First-principles data

TiCu [P-6m2, no. 187], (11-20)-oriented surface, 6.8-Å-thick slab by BLYP => work function φ 2.9 eV
TaSn3Se8, niobium at the tin position (site 1 of 2) in a sheet, on 1 of 6 sublattice sites by DFT (PBEsol) => work function φ 5.4 eV
Ba2Ge [Pnma], (010) surface, 8.2 Å film by DFT (PBE) => work function φ 2.2 eV
RhPd2, (0001)-cut slab, ~14 Å slab cut parallel to {111} of the cubic parent structure, with Pt occupying the outermost Pd sites by DFT (PBE) => work function φ 5.6 eV
ordered Ga0.5Al0.5 [Aem2, no. 39], (100)-oriented surface, 9.1-Å-thick slab by DFT (PBEsol) => work function φ 4.2 eV
ZrTi2C [P63/mmc, no. 194], (11-20)-oriented surface, 6.1-Å-thick slab by DFT (PBEsol) => work function φ 3.3 eV
iron digermanide [I4/mcm, no. 140], (101)-oriented surface, 7.5-Å-thick slab by DFT (PBE) (remark: not the ground state) => work function φ 4.2 eV
YSc2In2N5 [C2/m], (100) surface, 19.0 Å film by DFT (PBE) => work function φ 5.0 eV
1T-chromium ditelluride, freestanding sheet, 1-layer slab by DFT-LDA => work function φ 5.3 eV
indium metal [Im-3m, no. 229], (110)-oriented surface, 10.5-Å-thick slab by DFT (PBEsol) => work function φ 3.8 eV [measured: In (I4/mmm): work function 4.09 eV (polycrystal, photoelectric effect)]
Pt3Hg [Pm-3m, no. 221], (111)-oriented surface, 6.9-Å-thick slab by optB88-vdW => work function φ 5.4 eV
Ti2IrNiGe2 [Pmn21], (100) surface, 3.9 Å film by r2SCAN meta-GGA => work function φ 4.6 eV
rock-salt tantalum(IV) carbide [Fm-3m, no. 225], (110)-oriented surface, 7.9-Å-thick slab by DFT (PBEsol) => work function φ 4.1 eV [measured: TaC (Fm-3m): work function 3.7 eV (approximate, in vacuum)]
CoCuSi2 [Pmc21, no. 26], (010)-oriented surface, 16.9-Å-thick slab by DFT (PBEsol) => work function φ 4.1 eV
WN [P63mc], (10-10) surface, 10.0 Å film by DFT (PBE) => work function φ 5.0 eV [measured: WN (phase not stated): work function 5 eV (capacitor top electrode material)]
PtNiSi2 [Pmn21], (100) surface, 3.5 Å film by DFT (PBE) => work function φ 4.7 eV
InS [Pnnm], (010) surface, 16.0 Å film by r2SCAN meta-GGA => work function φ 4.6 eV
Lu [P63/mmc], (11-20) surface, 10.4 Å film by r2SCAN meta-GGA => work function φ 3.2 eV [measured: Lu (P63/mmc): work function 3.33 eV (polycrystal)]
Ti2InC [P63/mmc, no. 194], (11-20)-oriented surface, 4.7-Å-thick slab by DFT (PBE) => work function φ 3.7 eV
MoGeSi [I4mm, no. 107], (110)-oriented surface, 6.8-Å-thick slab by WC => work function φ 4.3 eV
NiSe [R3m], (11-20) surface, 4.9 Å film by DFT (PBEsol) => work function φ 4.9 eV
Mo5As4 [I4/m], (110) surface, 6.8 Å film by DFT (PBE) => work function φ 4.2 eV
IrNi3 [R-3m], (11-20) surface, 5.2 Å film by r2SCAN+rVV10 (remark: doubtful) => work function φ 4.6 eV
CaHfPt2 [Amm2], (010) surface, 6.8 Å film by DFT (PBEsol) => work function φ 2.9 eV
Ti3CN2 [P-3m1, no. 164], (10-10)-oriented surface, 7.8-Å-thick slab by DFT (PBE) => work function φ 3.8 eV
NiGe [Pmmn], (010) surface, 6.7 Å film by DFT (PBE) => work function φ 4.5 eV
SrSnP [P4/nmm, no. 129], (100)-oriented surface, 8.6-Å-thick slab by DFT (PBEsol) => work function φ 3.4 eV
zirconium(IV) telluride [P-3m1, no. 164], freestanding sheet, number of layers: 2 by DFT-LDA => work function φ 5.2 eV
ZrWN2 [P-6m2, no. 187], (11-20)-oriented surface, 7.3-Å-thick slab by r2SCAN meta-GGA => work function φ 2.8 eV
FeGaCl6 [R3], sheet, 2 layers by rev-vdW-DF2 (remark: doubtful: the run may have ended in a false, metastable or unconverged electronic or spin state) => work function φ 6.4 eV
BaPb3 [R-3m, no. 166], (0001)-oriented surface, 14.2-Å-thick slab by DFT (PBE) => work function φ 3.1 eV
FeNi2 [I4/mmm, no. 139], (110)-oriented surface, 8.9-Å-thick slab by DFT-LDA => work function φ 5.0 eV